Calculated properties

compound & space group & system & measured & theory & remark & result \\
\hline
MoVS2Se2 & P-6m2 & neutral Se-on-Mo antisite, 24-atom cell & - & rev-vdW-DF2 & - & density of states within about 0.4 eV of the Fermi level 0.583 states/eV per atom; spin polarisation near the Fermi level -10.42 %; net spin moment of the cell 2.198 μB; largest spin moment on one atom 0.552 μB \\
(100) TiNb$_2$ surface & I4/mmm & d$_{slab}$ = 11.4 Å & - & r²SCAN+SOC & - & density of states within about 0.2 eV of the Fermi level 1.206 states/eV per atom \\
Sr$_2$CaNbO$_6$ & P2$_1$/c & neutral Nb vacancy, supercell of 40 atoms & - & r²SCAN+rVV10 & - & density of states within about 0.4 eV of the Fermi level 0.237 states/eV per atom \\
Ca$_4$GeSe$_5$ & I4 & - & - & PET-OMAD-S (machine-learned potential) & - & shear modulus (Hill average) 30.87 GPa; Young's modulus (Hill average) 76.14 GPa; elastic constant C11 107.1 GPa; elastic constant C12 24.57 GPa; elastic constant C13 14.21 GPa; elastic constant C33 108.7 GPa \\
Ca2GeSiN4 & I-4 & Bi substituting for Si, 1 in 4 & - & revM11 & - & calculated gap between filled and empty levels 5.702 eV; net spin moment of the cell 1 μB; largest spin moment on one atom 0.176 μB \\
(10$\bar{1}$0) ZrCu$_2$Ga surface & P6$_3$/mmc & d$_{slab}$ = 7.2 Å & - & DFT (LDA) & - & density of states within about 0.2 eV of the Fermi level 0.554 states/eV per atom \\
YSc$_2$ & P$\bar{3}$m1 & Zr atom occupying an Y lattice site, substitution level 1/9 & - & DFT-HSE06 & doubtful: it includes the strain energy of another functional's geometry & substitution energy 0.0 eV \\
Mg2In7 & P-31m & (0001) surface, 14.4 Å film & - & DFT-r2SCAN & - & work function 4.1 eV \\
rock-salt MgSe & - & - & refractive index 2.44 (rock salt, at 589 nm) & DFT-HSE06 & - & onset of strong absorption (10 per μm) 4.573 eV; reflectance at 589 nm 18.52 %; refractive index at 589 nm 2.510; extinction coefficient at 589 nm 0.000; refractive index at 193 nm 2.862; extinction coefficient at 193 nm 2.789 \\
(010) KSnH surface & P2$_1$/m & d$_{slab}$ = 9.2 Å & - & DFT-PBEsol & - & surface energy 0.5 J/m² \\
MnFe$_3$ & P4/mmm & - & - & PBEsol+DMFT & - & largest lasting moment of a d shell in the paramagnet 1.788 μB; largest instantaneous moment of a d shell 2.598 μB \\
BaBi2O6 & P-31m & - & - & DFT-PBEsol & - & lowest optical phonon at the zone centre (negative if imaginary) 84.84 cm⁻¹ \\
Bi$_2$Sb$_4$Se$_4$Te$_5$ & Cm & - & - & rVV10 & - & energy of formation -0.2 eV per atom \\
ordered AuBr$_{0.5}$I$_{0.5}$ & - & Cl atom occupying an I lattice site in a sheet, substitution level 1/9 & - & DFT-HSE06 & - & calculated widest gap near the Fermi level 2.987 eV; calculated gap between filled and empty levels 2.987 eV \\
ordered In$_{0.125}$Ga$_{0.625}$Al$_{0.25}$N & P$\bar{4}$m2 & P atom occupying a N lattice site (next to 1 Al and 3 Ga), substitution level 1/16 & - & DFT-PBEsol & - & calculated widest gap near the Fermi level 1.225 eV; calculated gap between filled and empty levels 1.225 eV \\
La$_2$Rh$_3$PtP$_4$ & C222 & neutral Pt antisite on the Rh site (4-fold site), supercell size: 30 atoms, reference: pure elements & - & DFT-r2SCAN & - & defect formation energy 0.1 eV \\
HfVO4 & P21/c & (001) surface, 9.7 Å film & - & DFT-HSE06 & - & largest spin moment on one atom 0.817 μB \\
SrCa3Ge2 & Pmc21 & (110) surface, 12.8 Å film & - & r²SCAN+rVV10 & - & electron affinity 2.1 eV \\
PtNi$_2$ & - & (001) slab, thickness ~11 Å, Co replacing the outermost Ni atoms & - & PBEsol+DMFT & - & largest lasting moment of a d shell in the paramagnet 1.787 μB; largest instantaneous moment of a d shell 1.960 μB \\
MnAuO3 & P21/m & (100) surface, 8.9 Å film & - & LDA+U & not the ground state; doubtful: it includes the strain energy of another functional's geometry & surface energy 1.4 J/m² \\
Ge6C & R3m & neutral C interstitial, 42-atom cell, C-rich & - & MACE-MPA-0 (machine-learned potential) & - & defect formation energy 0.7 eV \\
ZrSeHI & R3m & - & - & PET-MAD-S 1.6+D3(BJ) (machine-learned potential) & - & volume 21 Å³ per atom \\
(101) tetragonal VIr surface & - & d$_{slab}$ = 17.4 Å & - & MS-PBEl & doubtful: it includes the strain energy of another functional's geometry & surface energy 2.4 J/m² \\
YAu$_2$Al$_2$ & I4/mmm & neutral Y vacancy, supercell of 25 atoms & - & SCAN+rVV10 & - & density of states within about 0.4 eV of the Fermi level 0.465 states/eV per atom \\